DFT results

## orthorhombic ZrWAl (Imma)
r2SCAN meta-GGA results
R(450 nm): 51 %
R(550 nm): 57 %
R(633 nm): 60 %
R(650 nm): 60 %

## orthorhombic La4OS4Cl2 (Cmc21)
r2SCAN meta-GGA results
effective mass of holes in the c direction: 2.0 m_e
hole eff. mass (b direction): 4.4 m_e
a-axis hole mass m_h,a: 7.5 m_e